First-principles data

LDA gives hexagonal PbCoFe (P6₃/mmc) a density of states within about 0.2 eV of the Fermi level of 1.337 states/eV per atom, a spin polarisation near the Fermi level of -63.56 % and a largest spin moment on one atom of 2.620 μB.